HSE06 + transition-state theory with r2SCAN prefactors gives low-density amorphous InGaZnO4 (5.53 g/cm³) with an O vacancy (168-atom cell, configuration 2) (remark: a learned potential made the glass; not checked against measurements) a log₁₀(D / cm² s⁻¹) in charge state +2 at 100 °C of -23.2, a log₁₀(D / cm² s⁻¹) in charge state +2 at 200 °C of -18.8, a log₁₀(D / cm² s⁻¹) in charge state +2 at 300 °C of -16.0 and a log₁₀(D / cm² s⁻¹) in charge state +2 at 400 °C of -14.0.
HISS + transition-state theory with r2SCAN prefactors gives hydrogen interstitial (H_i) in amorphous Ga2O3 (180-atom cell, configuration 1) (remark: a learned potential made the glass; the activation energy is too high, to judge by measurements) a log₁₀(D / cm² s⁻¹) in charge state +1 at 100 °C of -22.5, a log₁₀(D / cm² s⁻¹) in charge state +1 at 200 °C of -17.8, a log₁₀(D / cm² s⁻¹) in charge state +1 at 300 °C of -14.7 and a log₁₀(D / cm² s⁻¹) in charge state +1 at 400 °C of -12.6.